First-principles data

- Cd1 Na1 O4 V1 in Cmcm, #63: r2SCAN meta-GGA G 16.2 GPa, elastic modulus 44.9 GPa, Poisson's ratio ν 0.38, crystallographic density Dx 4.37 g cm⁻³, inverse volume compressibility 57.1 GPa, universal anisotropy 22
- Ba3 In3 Zn2 in Cmcm, #63: r2SCAN meta-GGA Zn-site Vzz -3.73 ×10²¹ V/m², ηQ(Zn) 0.58, magnitude of e²qQ/h at the Zn site 11.0 MHz, highest ν_NQR(Zn) 3.12 MHz
- Tl2Ni3PtS6 in P-3m1: HSE06 hybrid DFT theoretical band gap 1.57 eV
- Cl6 K1 Mn1 Ti1 in C2/c, #15: r²SCAN+U+rVV10 K-site Vzz -0.73 ×10²¹ V/m², ηQ(K) 0.32, magnitude of e²qQ/h at the K site 1.06 MHz, highest ν_NQR(K) 0.538 MHz, Mn-site Vzz 0.55 ×10²¹ V/m², ηQ(Mn) 0.45
- In1 Ir2 La6 in C2/m, #12: r2SCAN meta-GGA width of the hyperbolic region 0.00 eV, ⟨ε2^inter⟩ (800–2500 nm) 44
- As4 Cd1 Mg1 Sn2 in I-4, #82, 119Sn Mössbauer resonance: r²SCAN+rVV10 average Mössbauer isomer shift (IS) referenced to CaSnO3 or SnO2 1.76 mm/s
- La2MgRh3Sn4 in P-4m2: r2SCAN meta-GGA theoretical fundamental gap including spin–orbit effects 0.00 eV
- BaPdZn2 in R-3m: r2SCAN meta-GGA interband part of Im ε(ω) at a photon energy of 3 eV 6.8, interband part of Im ε(ω) at a photon energy of 5 eV 4.1